## cubic titanium carbide (space group Fm-3m), O trapped at a vacancy of C, O next to 6 Ti
r²SCAN results
shortest O-Ti distance: 2.21 Å
distance of O from the nearest ideal C site (a vacated one): 0.00 Å